Computed values

Formula, Space group, System, Theory, Energy of the cheapest swap of two unlike atoms [eV]
AgCdCuGeSe4, #82, -, r²SCAN+rVV10, 0.11
wurtz-stannite Ag2CdGeS4, -, -, r²SCAN+rVV10, 0.20
C15 ZrCo2, Fd-3m, -, DFT-r2SCAN, 1.51
Y2SiO5 (YSO), #15, elements: metals, DFT-r2SCAN, 3.93
chalcopyrite-type zinc tin phosphide, -, -, DFT-HSE06, 0.84
Mn2Pd4AlSn, R-3m, -, DFT-r2SCAN, 0.04
Ag2OsSc8, #12, -, DFT-r2SCAN, 0.99
HgIn4As4Se, R3m, -, r²SCAN+rVV10, 0.04
HfNi12Ga3, Im-3m, elements: metals, DFT-r2SCAN, 0.04
AgGaMg2S4, #121, -, DFT-r2SCAN, 0.52
AuCdSb, #216, -, DFT-r2SCAN, 0.34
Cd2CuGaTe4, #121, -, DFT-HSE06, 0.13
Co3Fe5, #229, -, DFT-r2SCAN, 0.06
Ge2Mn6ScSn4, #191, -, DFT-r2SCAN, 0.53
In2TeSe4, I4/m, -, r²SCAN+rVV10, 2.13
Cu2MnTe3, #11, -, r²SCAN+rVV10, 0.71